First-principles data

Within r2SCAN+SOC, Nb2TaAu2 (space group I4/mmm, no. 139) (constrained to the Nb2VAu2 lattice) is found to have a computed energy band gap of 0.0 eV.
Ti6AlGa2N3 (space group C2/m, no. 12) (C2/m atomic arrangement with 33% mixed pairs) was studied in r2SCAN, where its density equals 5.275 g/cc, its ⟨dNN⟩ equals 2.257 Å, its lattice constant a equals 5.170 Å, its unit-cell parameter b equals 8.956 Å, its lattice parameter c equals 13.59 Å and its interaxial angle β in the conventional cell equals 97.26 °.
alpha-krypton difluoride was studied in SevenNet-l3i5+D3(BJ) (machine-learned potential) (remark: without LO-TO splitting), where its maximum zone-center phonon frequency (no LO-TO splitting) equals 476 cm⁻¹.
Within HSE06, Sr2RhMnN (space group P4/mmm, no. 123) (remark: doubtful: it includes the strain energy of another functional's geometry) is found to have an E_form of -0.2 eV atom⁻¹.
Within MACE-MPA-0 (machine-learned potential), Cs3NbO8 (space group I-42m, no. 121) is found to have an isotropic shear modulus μ (Hill approximation) of 12.37 GPa, a modulus of elasticity (Hill average) of 32.81 GPa, a C11 of 58.57 GPa, a C12 of 20.74 GPa, a C13 of 17.95 GPa and a C33 of 52.26 GPa.
Co2Pt2PdNi (space group P4mm, no. 99) was studied in r2SCAN, where its computed energy band gap equals 0.0 eV.
ordered BaMgAl0.25Ga0.75 (space group I4mm, no. 107) (-1.5% strain applied along the [110] axis) was studied in PET-OMat-S (machine-learned potential), where its volume equals 31 Å^3/atom.
Within HSE06, Co2Pt2Ni3Al7 (space group P4/mmm, no. 123) (ε_biax = +2% in the (001) plane, all other strains zero) is found to have a computed energy band gap of 0.0 eV.
Within PET-OMat-S+D3(BJ) (machine-learned potential), AgScSeTe (space group R3m, no. 160) is found to have a lowest optical phonon frequency at Γ (imaginary shown as negative) of 60.41 cm⁻¹.
Within PBEsol, Cd3Y4Fe2 (space group P2/m, no. 10) (spins antiparallel between neighbouring (010) planes) (remark: doubtful) is found to have a total energy with respect to the ferromagnetically initialised solution of 45.42 meV per Fe atom.
Within PET-OMAD-S (machine-learned potential), HgCdZnSe3 (space group Imm2) (remark: without LO-TO splitting) is found to have a maximum zone-center phonon frequency (no LO-TO splitting) of 201 cm⁻¹.
Within r2SCAN, LaBiO4 (space group C2/c, no. 15) (-1% strain applied along the [010] axis) is found to have a volume of 15 Å^3/atom.
ZrRhAs (space group P4/nmm, no. 129) was studied in PBEsol (remark: without LO-TO splitting), where its maximum zone-center phonon frequency (no LO-TO splitting) equals 251 cm⁻¹.
Within rev-vdW-DF2, Kr (krypton) (space group Im-3m, no. 229) is found to have a median optical transition energy of 12.26 eV and a ΔE vs. HCP of 5.55 meV/atom.
ordered Mg0.75Cd0.25F2 (space group Cmmm, no. 65) (+1.5% (100) biaxial strain) was studied in HSE06@PBE, where its computed lowest direct bandgap equals 7.435 eV.
Within HSE12, C4H5N3O2 (space group P1) (at 4 GPa) is found to have a computed energy band gap of 3.3 eV.
Within r2SCAN+rVV10+SOC, ordered Ba0.5Sr0.25Ca0.25Se0.75S0.25 (space group Pm, no. 6) is found to have a computed energy band gap of 2.2 eV.
Within HSE06, Mn2Fe3Pd2Ni3 (space group P4/mmm, no. 123) is found to have a density of states N(E) averaged over approximately EF ± 0.2 eV of 0.283 states/eV per atom, a spin polarization around the Fermi energy of -22.42 % and a largest local spin magnetic moment μ_spin of 4.079 μB.
BaAg2Ge2 (space group I4/mmm, no. 139) was studied in HSE06, where its density of states N(E) averaged over approximately EF ± 0.2 eV equals 0.309 states/eV per atom.
Within MACE-MPA-0 (machine-learned potential), Ti3Co2NiSi3 (space group P3m1, no. 156) is found to have a volume of 14 Å^3/atom.
Within PET-MAD-S 1.6 (machine-learned potential), Hg2ZnSTe2 (space group I-4m2, no. 119) is found to have an isotropic shear modulus μ (Hill approximation) of 18.60 GPa, a modulus of elasticity (Hill average) of 49.29 GPa, a C11 of 77.38 GPa, a C12 of 22.90 GPa, a C13 of 40.02 GPa and a C33 of 61.75 GPa.
HgGe2SnTe4 (space group Cmmm, no. 65) was studied in PET-OMat-S (machine-learned potential), where its volume equals 29 Å^3/atom.
Within HSE12s, VZr3S7Se (space group P3m1, no. 156) is found to have a computed energy band gap of 0.5 eV.
Within PBEsol, La2Pt5Si2 (space group P4/mmm) (remark: doubtful) is found to have a density of states N(E) averaged over approximately EF ± 0.2 eV of 0.437 states/eV per atom.
Within WC, Ag2BiScSe4 (space group Amm2) is found to have an E_form of -0.5 eV atom⁻¹.
Within PBEsol+DMFT, MnFe6Co (space group Pmm2, no. 25) is found to have a largest screened d-shell local moment in the paramagnetic phase of 3.086 μB and a largest instantaneous d-shell moment m_inst of 3.374 μB.
Within PBEsol, SmLuSi (space group I4/mmm, no. 139) is found to have a density of 7.787 g/cc, a ⟨dNN⟩ of 2.998 Å, a lattice constant a of 4.369 Å, a lattice parameter c of 15.79 Å and a mean Lu-site bond distance (CN = 8) of 3.016 Å.
Mo2ZnC (space group R3m) was studied in r2SCAN, where its density of states N(E) averaged over approximately EF ± 0.2 eV equals 0.556 states/eV per atom and its average Fermi velocity equals 4.147 10⁵ m/s.
Within r2SCAN, cadmium germanium phosphide chalcopyrite (ε_biax = +2.4% in the (110) plane, all other strains zero) is found to have an energy at which optical absorption first reaches 10 per micrometre of 1.907 eV, a power reflection coefficient at 589 nm of 42.38 %, a refractive index n (λ = 589 nm) of 4.378, an extinction coefficient at 589 nm of 1.212, a refractive index n (λ = 193 nm) of 1.463 and an extinction coefficient at 193 nm of 2.371. When unstrained CdGeP2 (chalcopyrite, I-42d) is measured, the refractive index is 3.15 (at 10600 nm).
Within PBEsol, La3PtPd8 (space group R-3m, no. 166) is found to have a density of states N(E) averaged over approximately EF ± 0.4 eV of 0.578 states/eV per atom, an isotropic shear modulus μ (Hill approximation) of 41.96 GPa, a modulus of elasticity (Hill average) of 114.4 GPa, a C11 of 210.7 GPa, a C12 of 121.3 GPa and a C13 of 92.92 GPa.
Na2ZnSiSe4 (space group I-4, no. 82) (at 2 gigapascals) was studied in r2SCAN, where its hole conductivity effective mass (directional harmonic mean) equals 0.543 mₑ, its C11 equals 80.16 GPa, its C12 equals 33.63 GPa, its C13 equals 34.78 GPa and its C33 equals 32.76 GPa.
Within r2SCAN, YScSb (space group I4/mmm, no. 139) is found to have an E_form of -1.0 eV atom⁻¹.